First-principles data

Task: estimate the optB88-vdW//rev-vdW-DF2 result for the bond scission of adsorbed RuCl(CO) that gives Ru(CO)* and Cl* on ruthenium (0001) (remark: this method puts whole depositions too far uphill).
Answer: ΔE of reaction with adsorbates at infinite separation 0.18 eV